First-principles data

compound	symmetry	case	theory	remark	result
Sr2RbO6I	R-3	substitutional selenium on the iodine site, 1-in-4 replacement	DFT (r2SCAN)	-	unit-cell edge length a 6.276 angstrom; cell length c 14.31 angstrom; mean dopant-site bond length (CN = 6) 1.801 angstrom; relative change in volume per atom -1.490 %
Ir2RhAl8	-	(001) film, about 11 Å thick (on the ordered crystal's own axes)	PBEsol+DMFT	-	maximum long-time d-shell magnetic moment in the paramagnetic phase 0.045 μ_B; instantaneous d-shell moment (maximum over sites) 1.142 μ_B; quasi-particle mass in units of the bare band mass 1.012
half-Heusler AlLiSi	-	neutral silicon-on-aluminum antisite, relative to the pure elements, supercell of 48 atoms	SCAN+rVV10	doubtful: the cell isn't fully relaxed	E_form 1.4 eV
Ti4Zr2HfN7	R3m	-	DFT (LDA)	-	near-Fermi-level density of states (DOS, window half-width ≈ 0.4 eV) 0.385 states/eV per atom
PtRh2Ir	R-3m	-	vdW-DF-cx	-	near-Fermi-level density of states (DOS, window half-width ≈ 0.2 eV) 1.314 states/eV per atom; average Fermi velocity 4.550 10⁵ m/s
HgCdS2	I-42d	neutral copper interstitial, periodic cell with 32 atoms	hybrid DFT (HSE06)	-	calculated max. energy gap near EF 1.304 eV; calculated energy gap between occupied and unoccupied states 0.000 eV
TiHf3Te8	-	substitutional selenium on the tellurium site (next to 3 Hf) in a sheet, 1-in-24 replacement	DFT (LDA)	doubtful	WF 5.1 eV
Cu4Pd11AgB2	P4/mmm	middle pair	hybrid DFT (HSE06)	-	near-Fermi-level density of states (DOS, window half-width ≈ 0.4 eV) 0.273 states/eV per atom
rutile-type calcium chloride	-	substitutional indium on the calcium site, 1-in-8 replacement	rVV10	doubtful: it includes the strain energy of another functional's geometry	substitutional energy 5.0 eV
Ta3B2	P4/mbm	substitutional selenium on the boron site, 1-in-12 replacement	DFT (r2SCAN)	-	substitutional energy 2.4 eV
Y3Co2	P-3m1	(10-11) surface, 9.8 Å film	hybrid DFT (HSE06)	-	near-Fermi-level density of states (DOS, window half-width ≈ 0.2 eV) 0.510 states/eV per atom
BaAgBiS3	P21/m	-	PET-OMAD-S+D3(BJ) (machine-learned potential)	without LO-TO splitting	maximum zone-center phonon frequency (no LO-TO splitting) 269 cm-1
Ti4MgO8	I-4m2	neutral vacant oxygen site (3-fold site), periodic cell with 26 atoms	DFT-PBEsol	doubtful: the average over energy may be far from the value at the Fermi level itself, and can even change the other way	near-Fermi-level density of states (DOS, window half-width ≈ 0.4 eV) 0.417 states/eV per atom
Zn3Ir3Mg2	Amm2	neutral vacant zinc site (12-fold site), periodic cell with 24 atoms	DFT (r2SCAN)	-	near-Fermi-level density of states (DOS, window half-width ≈ 0.4 eV) 0.622 states/eV per atom
AgNCO	P2_1/m	substitutional tin on the nitrogen site, 1-in-8 replacement	HSE06+D3(BJ)	doubtful: it includes the strain energy of another functional's geometry	substitutional energy 2.9 eV
SnInCu(1 0 1) surface	P4_2/mmc	14.6 Å thick film	hybrid DFT (HSE06)	doubtful	near-Fermi-level density of states (DOS, window half-width ≈ 0.2 eV) 0.316 states/eV per atom